Task: estimate the DFT (r2SCAN) result for ThPS in P4/nmm, No. 129.
Answer: compression modulus 104 GPa